First-principles data

According to GGA-PBEsol, gamma-HFeO2 (Cmcm, #63) (remark: not the ground state; doubtful: the run may have ended in a false, metastable or unconverged electronic or spin state) has a DOS near EF (about ±0.2 eV) of 0.641 states/eV per atom, a spin polarization P close to the Fermi level of -17.96 % and a maximum spin magnetic moment on a single atom of 3.273 μ_B. As measured, HFeO2 (α (goethite), Pnma) has an ordered moment of 4 μB (for Fe).
At the r²SCAN level, ScGaAl2N4 (Pm, #6) (+1.5% equibiaxial strain in (010)) (remark: doubtful) shows a directional harmonic mean hole mass ⟨1/mh*⟩⁻¹ of 1.387 m_e.